First-principles data

When C at a vacancy of Ni near Ni on Si's site in NiSi2 [Fm-3m] is calculated with DFT-r2SCAN (remark: the real crystal may never be dilute in its defects; may depend on the cell's size), the displacement of the C atom from the nearest ideal Ni lattice site is 1.03 Å.